Simulation summary

| Formula | Case | Functional | Remark | Total detachment energy of 2 Cl to free atoms, Fermi level at midgap of amorphous In₂O₃ [eV] | Total binding energy with respect to 2 isolated Cl atoms (positive = stable), Fermi level at the a-In₂O₃ conduction band edge [eV] |
|---|---|---|---|---|---|
| V_O with 2 added Cl near the a-HfO₂/a-In₂O₃ interface | at a depth of 0.6 Å in amorphous In₂O₃ from interface 1 | DFT (r2SCAN) | one site in one model; a lower structure may be missing; includes a wider rearrangement of the stack; not checked against measurements | 2.41 | 3.53 |